First-principles data

1. CdMg2Cu2 in I4/mmm: r²SCAN density 5.247 g/cm³, mean distance to the nearest neighbour 2.577 Å, lattice constant a 3.993 Å, lattice constant c 11.44 Å, mean distance from the Cd site to its 16 nearest neighbours 3.267 Å
2. calcium selenogallate in P-42m: r2SCAN+D3(BJ) formation energy -1.04 eV/atom